Calculated properties

Compound & Symmetry & Method & Volume [Å³ per atom] \\
\hline
Tb₄YN₃ & R3̄m, No. 166 & r2SCAN meta-GGA & 19.6 \\
Bi₃AlO₆ & Cmc2₁, No. 36 & r²SCANh & 15.2 \\